According to r2SCAN+rVV10, Y-doped wurtzite Zn0.67Mg0.33O with Y on 12.5% of cation sites and charge-compensating vacancies on 6.25% of cation sites (relaxed lattice parameters and positions (zero stress), one Zn23Mg16Y6O48 SQS, no configurational averaging) has a volume per cation of 24.04 Å^3, a c/a ratio of 1.496 and an average internal parameter u of 0.4163.

At the r2SCAN+rVV10 level, an S atom (bonded to H and C, and to Co of the surface) of intact adsorbed BuSH on uncovered (111) face of CoSi2 with a terminal silicon–cobalt–silicon trilayer (0.91 nm⁻² coverage) shows a d(S–H) of 1.36 Å, a d(S–C) of 1.85 Å, an adsorbate–surface S–Co bond length of 2.25 Å and a Δz above the uppermost heavy atom of the adsorbate-free surface of 1.9 Å.

At the scalar-relativistic r2SCAN level, an isolated neutral Mg–In atom pair (best candidate found for the electronic ground state) shows a HOMO energy at 0.5 Å of -5.85 eV, a HOMO energy at 0.6 Å of -5.57 eV, a HOMO energy at 0.7 Å of -5.82 eV, a HOMO energy at 0.8 Å of -5.90 eV, a HOMO energy at 0.9 Å of -5.22 eV and a HOMO energy at 1 Å of -5.17 eV.

At the CCSD(T)//ωB97X-D3(BJ) level, the reaction of MoO2I2 with HCOOH to form MoO2(HCOO)I and HI in the gas phase (remark: the same calculation in ωB97M-V missed its lab check on activation energies; its basis overbinds saddles with such heavy atoms, so the barrier is probably too low) shows a singlet TS enthalpy relative to isolated reactants (T = 298 K) of 49.0 kJ/mol.

At the PBEsol on r2SCAN geometries level, substitutional Re on the Ta site in amorphous TaN (averaged over sites) (remark: not checked against measurements; a learned potential made the glass; other atoms move most in some hops; some hops differ from the host atom's; sites were chosen for an easy hop of the host's atom) shows a difference in vacancy-mediated diffusion activation energy from Ta self-diffusion, taken as barrier difference less vacancy binding energy of -0.21 eV.

At the RPBE//PBE0-D3(BJ) level, the gas-phase reaction CH3C(CH2)CCH → CH2C(CH2)CCH + H (remark: not checked against measurements) shows a ΔH_rxn at 298 K of 346.5 kJ/mol.

At the r2SCAN-D4//ωB97X-D3(BJ) level, dissociative ionization of gaseous SrO by electron impact to form Sr⁺ + O + 2 e⁻ (remark: not checked against measurements) shows an E_th (thermochemical, 0 K) of 10.21 eV.

At the rev-vdW-DF2 level, the reaction Al(N(CH3)2)(CH3)* → Al(N(CH3)2)* + CH3* on Mo(111) shows an Al-C bond length in the transition state (breaking bond) of 3.77 Å, a TS imaginary mode frequency with a frozen slab (absolute value) of 117 cm^-1, a net QTAIM charge on the adsorbate in the transition state of -0.22 e and a zero-point energy correction to the forward activation energy of -0.04 eV.